First-principles data

stannite-type Cu₂CdSiTe₄ by r2SCANh => calculated least direct gap 1.32 eV, calculated band gap with spin-orbit coupling 1.13 eV, density 5.78 g/cm³, energy above competing phases -4 meV/atom [experiment: density = 5.86 g/cm³ (stannite, 300 K, X-ray)]